DFT results

Calculations on GaBP₂ in P-4m2, No. 115 with LDA yield a θ_D from the mean sound velocity of 633.3 K. Calculations on SrWO₄ in P2/c, No. 13 with PBEsol yield a θ_D from the mean sound velocity of 331.6 K. Calculations on SrMo2O4 in I41/amd with PBEsol yield a θ_D from the mean sound velocity of 350.6 K. With PBEsol, we obtain for BaSrF₂ in R-3m, No. 166 a θ_D from the mean sound velocity of 222.9 K. With PBEsol, we obtain for MgAgI3 in R-3 a θ_D from the mean sound velocity of 116.2 K. With MACE-MPA-0 (machine-learned potential), we obtain for AuScO₂ in R-3m, No. 166 a θ_D from the mean sound velocity of 297.6 K. With PBEsol, we obtain for Mg₂HgZnSe₄ in P-4m2, No. 115 a θ_D from the mean sound velocity of 205.7 K. Calculations on K₂CuCl in Cmcm, No. 63 with PBEsol yield a θ_D from the mean sound velocity of 194.6 K. Calculations on LiCdP in P6₃mc, No. 186 with PBEsol yield a θ_D from the mean sound velocity of 329.3 K. Calculations on Sc₄AlIn₃O₁₂ in P-1, No. 2 with SevenNet-0+D3(BJ) (machine-learned potential) yield a θ_D from the mean sound velocity of 524.5 K. Calculations on MgSe in Pmmn, No. 59 with r2SCAN yield a θ_D from the mean sound velocity of 229.1 K. Calculations on HgSnSe in P3m1, No. 156 with optPBE-vdW yield a θ_D from the mean sound velocity of 100.2 K.